Within ωB97X-D3(BJ), gaseous NbF4(OiPr)⁻ (doublet, anion of: tetrafluoro(isopropoxo)niobium) is found to have a θ_max(F–Nb–O) of 113 °.